Computed values

Compound  Space group  Functional  Remark  Formation energy per atom [eV per atom]
HgBeS₂  Cm  GGA-PBEsol  -  -0.60
Hf₄SnS₆Se₄  P3m1  BEEF-vdW  -  -1.29
LuCuS₂  P4̄2₁m  PET-OMAD-S (machine-learned potential)  -  -1.25
IrPdIn  C2/m  AM05  doubtful: it includes the strain energy of another functional's geometry  -0.11
TaRhNi₂  P4/mmm  r2SCAN meta-GGA  -  -0.44
TaAgAl₂  P4/mmm  PET-OMat-S (machine-learned potential)  -  -0.15
MgSn  Pm-3m  GGA-PBEsol  -  -0.13
HfAuGa  F4̄3m  MS2  -  -0.54
Sc3RhGa2  P4/mmm  HSE06 hybrid DFT  doubtful: it includes the strain energy of another functional's geometry  -0.85
Fe₂Ni₃Ag  P4/mmm  GGA-PBEsol  -  0.07
Zr₃Nb₃Ir₂  R32  r2SCAN meta-GGA  -  -0.47
Zr₂SnN  P6₃/mmc  HSE06 hybrid DFT  -  -1.20
Pt₅IrSi₃  Amm2  DFT-LDA  doubtful: it includes the strain energy of another functional's geometry  -0.60
RbAgH₃  I4/mmm  HSE06 hybrid DFT  -  0.03
RhPtZnCd  Pmmm  PET-MAD-S 1.6 (machine-learned potential)  -  -0.36
CaMgAgAuZn  C222₁  BEEF-vdW  -  -0.39
YZrZn₂  Fm3̄m  GGA-PBEsol  -  -0.26
Ag₂HgI₄  P4̄2m  PET-MAD-S 1.6 (machine-learned potential)  -  -0.47
BaPt₃O₆  Cmmm  r2SCAN meta-GGA  -  -1.09
PdCu₇  Fm3̄m  PET-OMat-S (machine-learned potential)  -  -0.05
Tl₂SeI₄  I4/mmm  DFT-LDA  -  -0.59
ordered LiIn₀.₅Ga₀.₅Se₂  I4̄2m  HSE06 hybrid DFT  -  -1.02
ordered Mg₀.₂₅Cd₀.₇₅PtIn  P4̄3m  PET-OMAD-S (machine-learned potential)  -  -0.39
K2NiF4-type Rb₂ZnF₄  -  PET-MAD-S 1.6 (machine-learned potential)  -  -2.88
MgLu3O  Pm-3m  GGA-PBEsol  -  -1.17
BaZnIn3  I-4m2  DFT-LDA  -  -0.37
Hf₂Nb₂CN₂  Imm2  BEEF-vdW  -  -1.04
In₄Al₂AsSb₅  P3m1  r2SCAN+D3(BJ)  -  -0.22
TiPdGe  P6̄2m  r2SCAN-L  -  -0.62
ordered AgInSe₀.₅S₁.₅  C2  HSE06 hybrid DFT  -  -0.55
Hg3Sb2Br2  P-1  DFT-LDA  -  -0.31
NaLi₂Bi  Immm  PBEsol+SOC  -  -0.50